Computed values

rearranged F-bearing amorphous Al$_{2}$O$_{3}$ surface in which 2.7 O atoms per nm² have each been replaced by 2 F, reaction O(surface) + F2(g) → 2 F(surface) + 1/2 O2(g), 1.11 nm² cell by rev-vdW-DF2//r²SCAN+rVV10 (remark: not checked against measurements; one patch of a glass that a learned potential made) → mean reaction energy between zero coverage and this coverage -4.46 eV
InP(110) surface carrying 16.3 adsorbed fluorine atoms per nm², with no adsorbates beforehand, reaction 1/2 F2(g) → F(surface), 1.47 nm² cell by HSE06//r²SCAN+rVV10 (remark: r2SCAN+rVV10 missed its lab check on metals; a rebuilt layer, which a real surface needn't reach) → mean reaction energy between zero coverage and this coverage -3.33 eV, avg. reaction energy, initial coverage 12.2 nm⁻², final coverage as stated -3.26 eV
α-quartz SiO$_{2}$(0001) with 9.7 geminal silanols per nm², following Cl-for-OH substitution at 6.3 per nm², reaction OH(surface) + HCl(g) → Cl(surface) + H2O(g), 1.44 nm² cell by rev-vdW-DF2//r²SCAN+rVV10 (remark: not checked against measurements) → mean reaction energy between zero coverage and this coverage 0.46 eV, avg. reaction energy, initial coverage 3.5 nm⁻², final coverage as stated 0.47 eV
slab of AlN(0001) passivated with NH$_{2}$ on ¾ of its uppermost Al atoms and NH$_{3}$ on the remaining ¼, after one-for-one replacement of NH$_{2}$ by Cl to a coverage of 3.0 Cl/nm², reaction NH2(surface) + 1/2 Cl2(g) → Cl(surface) + 1/2 N2(g) + H2(g), 1.00 nm² cell by r²SCAN+rVV10 (remark: not checked against measurements; the polar slab has an unscreened field) → mean reaction energy between zero coverage and this coverage -0.97 eV
initially bare monoclinic HfO2(-111), after replacing 0.8 O per nm² by 2 F each, reaction O(surface) + F2(g) → 2 F(surface) + 1/2 O2(g), 1.31 nm² cell by RPBE//r²SCAN+rVV10 (remark: not checked against measurements) → mean reaction energy between zero coverage and this coverage -4.96 eV
initially bare RuAl(110), after adsorbing 12.0 Cl per nm², reaction HCl(g) → Cl(surface) + 1/2 H2(g), 1.00 nm² cell by r²SCAN+rVV10 (remark: this method missed its lab check; a rebuilt layer, which a real surface needn't reach; r2SCAN+rVV10's magnetism here may be an artefact) → mean reaction energy between zero coverage and this coverage -1.18 eV
initially bare Cu(110), after adsorbing 11.2 S per nm², reaction S(g) → S(surface), 0.72 nm² cell by rev-vdW-DF2//r²SCAN+rVV10 (remark: r2SCAN+rVV10 missed its lab check; a rebuilt layer, which a real surface needn't reach) → mean reaction energy between zero coverage and this coverage -4.22 eV
hydroxylated β-Ga$_{2}$O$_{3}$(010) (initially 5.8 terminal and 5.8 bridging OH/nm²) with 5.8 OH/nm² replaced by F, reaction OH(surface) + 1/2 F2(g) → F(surface) + 1/2 O2(g) + 1/2 H2(g), 1.37 nm² cell by RPBE//r²SCAN+rVV10 (remark: not checked against measurements) → mean reaction energy between zero coverage and this coverage -0.71 eV
aluminum (111) surface, bare before adsorption, with 1.2 × 10¹⁴ H atoms/cm² adsorbed, reaction H(g) → H(surface), 0.83 nm² cell by rev-vdW-DF2//r²SCAN+rVV10 (remark: r2SCAN+rVV10 missed its lab check) → mean reaction energy between zero coverage and this coverage -2.19 eV
palladium (110) surface, bare before adsorption, with 4.7 × 10¹⁴ Cl atoms/cm² adsorbed, reaction 1/2 Cl2(g) → Cl(surface), 0.86 nm² cell by rev-vdW-DF2//r²SCAN+rVV10 (remark: r2SCAN+rVV10 missed its lab check; its electronic state is in doubt; r2SCAN+rVV10's magnetism here may be an artefact) → mean reaction energy between zero coverage and this coverage -1.92 eV, avg. reaction energy, initial coverage 2.3 nm⁻², final coverage as stated -1.89 eV
initially bare In$_{2}$O$_{3}$(111) slab in the bixbyite structure with 5.1 O/nm² removed and 2 Cl added in place of each, reaction O(surface) + 2 HCl(g) → 2 Cl(surface) + H2O(g), 1.78 nm² cell by RPA@PBEsol//r²SCAN+rVV10 (remark: not checked against measurements; a rebuilt layer, which a real surface needn't reach) → mean reaction energy between zero coverage and this coverage -1.67 eV
hydroxylated m-ZrO$_{2}$($\bar{1}$11) (4.5 bridging OH nm⁻²) after exchange of 3.0 OH nm⁻² for Br, reaction OH(surface) + HBr(g) → Br(surface) + H2O(g), 1.33 nm² cell by r²SCAN+rVV10 (remark: not checked against measurements) → mean reaction energy between zero coverage and this coverage -0.55 eV, avg. reaction energy, initial coverage 1.5 nm⁻², final coverage as stated -0.38 eV
initially bare Si(100), with buckled dimers (p(2×2)), after adsorbing 3.4 Cl per nm², reaction Cl(g) → Cl(surface), 1.18 nm² cell by rev-vdW-DF2//r²SCAN+rVV10 (remark: r2SCAN+rVV10 missed its lab check on metals) → mean reaction energy between zero coverage and this coverage -4.01 eV
fluorinated wurtzite ZnO(0001) (5.6 bridging F/nm²) after substitution of 2.8 O/nm² by 2 F each, reaction O(surface) + F2(g) → 2 F(surface) + 1/2 O2(g), 1.08 nm² cell by r²SCAN+rVV10 (remark: not checked against measurements; a rebuilt layer, which a real surface needn't reach; the polar slab has an unscreened field) → mean reaction energy between zero coverage and this coverage -4.97 eV
initially bare GaN(10-10), after replacing 3.0 N per nm² by 3 Cl each, reaction N(surface) + 3 HCl(g) → 3 Cl(surface) + NH3(g), 0.99 nm² cell by r²SCAN+rVV10 (remark: not checked against measurements; a rebuilt layer, which a real surface needn't reach) → mean reaction energy between zero coverage and this coverage -3.88 eV, avg. reaction energy, initial coverage 2.0 nm⁻², final coverage as stated -2.88 eV
initially bare cubic TaN(100), after replacing 2.6 N per nm² by O, reaction N(surface) + 1/2 O2(g) → O(surface) + 1/2 N2(g), 0.77 nm² cell by r²SCAN+rVV10 (remark: not checked against measurements; a rebuilt layer, which a real surface needn't reach; r2SCAN+rVV10's magnetism here may be an artefact; the starting surface has a lower form) → mean reaction energy between zero coverage and this coverage -2.77 eV